According to GGA-PBE, cubic Sc3In (without spin polarization) has a computed band gap E_g of 0.00 eV.
At the r2SCAN+rVV10 level, Cu3Mo2Cl9 in P1 shows a total magnetic moment per atom of 0.00 μ_B/atom.